CoFe [R-3m] was studied in GGA-PBEsol, where its calculated density equals 8.806 g cm⁻³, its mean NN distance equals 2.477 angstrom, its a-axis lattice constant equals 2.488 angstrom, its cell length c equals 12.11 angstrom and its d_min(Co–any atom) equals 2.477 angstrom. In the lab, CoFe (phase not stated) shows a density of 8.031 g/cm³.
Within GGA-PBEsol, Sc5AlN6 [R32] is found to have a hole effective mass mh* harmonically averaged over directions of 0.377 m_0, a modulus of rigidity (Hill average) of 72.42 GPa, a Hill Young's modulus EH of 190.8 GPa, a νH of 0.317 and a longitudinal acoustic velocity (polycrystalline average) of 8.586 km s⁻¹.
Sc2O2Se [I4/mmm] was studied in GGA-PBEsol, where its ΔEf equals -2.98 eV/atom.
HfZr2TiO8 [I-42m] (-3% biaxial strain in the (110) plane, other dimensions held) was studied in MACE-MPA-0 (machine-learned potential) (remark: without LO-TO splitting), where its highest-frequency Γ mode without LO–TO splitting equals 745 cm-1.
Within GGA-PBEsol, Cd5STe4 [R3m] (remark: doubtful: the gap is so narrow that the bands may be inverted) is found to have a hole effective mass mh* harmonically averaged over directions of 0.118 m_0.
Ga4Al4P3As5 [Pm] (-0.8% uniaxial strain along [010]) was studied in r2SCAN meta-GGA, where its hole effective mass mh* harmonically averaged over directions equals 0.275 m_0.
PbHgTe2 [R-3m] was studied in rSCAN (remark: doubtful: it includes the strain energy of another functional's geometry), where its ΔEf equals -0.24 eV/atom.
Within MACE-MPA-0 (machine-learned potential), CaSnTi2O6 [Pmm2] (remark: without LO-TO splitting) is found to have a highest-frequency Γ mode without LO–TO splitting of 804 cm-1.
ScNbO4 [P-4m2] was studied in PET-OMat-S+D3(BJ) (machine-learned potential), where its V/N equals 10.7 Å^3/atom.
Within PBE0@PBE, a sheet of Bi3SbS6 (remark: doubtful) is found to have an E_vac − E_VBM of 6.82 eV.
A 2D sheet of SrBi2O4 (+0.75% biaxial strain in its plane) was studied in HSE06@PBE, where its computed band gap Eg equals 4.09 eV.
Within rigid-ion Morse (force field), BaCaTi2O6 [P4mm] (remark: doubtful: it relaxed to a cell whose proportions differ from the given one's by over 8%; without LO-TO splitting) is found to have a highest-frequency Γ mode without LO–TO splitting of 765 cm-1.
Within DFT-LDA, Mo3ReTe8 [Pmm2] (remark: doubtful: it includes the strain energy of another functional's geometry) is found to have a ΔEf of -0.18 eV/atom.
Within MACE-MPA-0 (machine-learned potential), Hf4ZrC2N3 [Imm2] is found to have a lowest q = 0 optical phonon frequency ν_opt (minus sign if imaginary) of 96.58 cm-1.
Within WC, HfTiB4 [P6/mmm] (+3.6% uniaxial strain along [0001]) is found to have a V/N of 9.3 Å^3/atom.
CaZrSb2 [R-3m] was studied in MACE-MPA-0 (machine-learned potential) (remark: without LO-TO splitting), where its highest-frequency Γ mode without LO–TO splitting equals 184 cm-1.
γ-titanium aluminide was studied in GGA-PBE, where its V/N equals 16.2 Å^3/atom.
Within PET-OMat-S (machine-learned potential), PbGe3 [C2/m] is found to have a bulk modulus B0 of 45 GPa.
cesium hexaiodostannate double perovskite (+0.5% biaxial strain in the (110) plane) was studied in HSE06@PBE, where its computed band gap Eg equals 0.97 eV.
Within GGA-PBE, HfV5CN5 [P3m1] (-3.6% biaxial strain in the (0001) plane) is found to have a DOS within ~0.4 eV of EF of 0.531 states/eV per atom, an E(ε) − E(0) of 42.59 meV per atom and an avg. in-plane stress (+ = tension) of -21.26 GPa.
In2Ga5P7 [R3m] (-1.5% biaxial strain in the (0001) plane) was studied in PET-OMat-S (machine-learned potential), where its E(ε) − E(0) equals 5.067 meV per atom and its avg. in-plane stress (+ = tension) equals -2.465 GPa.
CsLiMoS4 [F-43m] was studied in SCAN, where its hole effective mass mh* harmonically averaged over directions equals 1.248 m_0.
A 2D sheet of GeSSe was studied in HSE03 (remark: doubtful), where its E_vac − E_VBM equals 6.29 eV.
Within GGA-PBEsol, Rh2AgCu3 [Pm] is found to have a DOS within ~0.2 eV of EF of 0.812 states/eV per atom.